Computed values

compound & space group & system & theory & computed electronic band gap [eV] \\
\hline
Co4Cu3 & I4/mmm & -3% uniaxial strain along [100], other dimensions held & PBEsol & 0.00 \\
Co2PtPd & P4/nmm & - & PBEsol+DMFT & 0.00 \\